Simulation summary

Formula; Space group; Case; Method; Result
CsNa2ScCl6; R3; -; HISS; "calculated smallest direct gap 6.546 eV; shear modulus (Hill average) 6.54 GPa; Young's modulus (Hill average) 17.18 GPa; elastic constant C11 24.48 GPa; elastic constant C12 11.13 GPa; elastic constant C13 9.67 GPa"
RbAuS; Cmcm; -; GW (G0W0 from r2SCAN); calculated smallest direct gap 3.487 eV
RbY2TlS4; P-6m2; -; DD-r2SCANH; calculated smallest direct gap 4.179 eV
ordered Cs0.4Na0.6H; C2/m; -; DD-r2SCANH; calculated smallest direct gap 5.383 eV
CaGeF6; R-3; -; HSEsol+SOC; "calculated smallest direct gap 9.015 eV; shear modulus (Hill average) 15.99 GPa; Young's modulus (Hill average) 30.83 GPa; elastic constant C11 29.54 GPa; elastic constant C12 -13.90 GPa; elastic constant C13 7.93 GPa"
ZrSi5C6; R3; -; HSE06; calculated smallest direct gap 2.803 eV
Sn3S2Se4; P3m1; -; sX-LDA; calculated smallest direct gap 1.418 eV
Ag3SnF7; Cm; at a pressure of 2 GPa; DD-PBE0; calculated smallest direct gap 4.147 eV
MgPbHg2S4; I-42m; -; HSE06; calculated smallest direct gap 2.388 eV
K2Na2OSe; P4mm; +0.8% biaxial strain in the (100) plane; HSE06; calculated smallest direct gap 2.760 eV
tetragonal scheelite BiVO4; I4_1/a; +1% uniaxial deformation along [001]; HSE06; calculated smallest direct gap 3.391 eV
SrLa2S2F4; I4/mmm; under biaxial strain of -0.5% in the (001) plane; evGW@r2SCAN; calculated smallest direct gap 4.330 eV
CaSiPAs; I2_12_12_1; -; mBEEF; calculated smallest direct gap 2.052 eV
RbBaSrO6Cl; R3m; -; LDA; calculated smallest direct gap 1.006 eV
KHg2AlS4; I222; at a pressure of 1.5 GPa; AM05; calculated smallest direct gap 1.714 eV
ZnCdAt4; P2221; +5.4% shear strain between [010] and [001]; HSEsol; calculated smallest direct gap 2.518 eV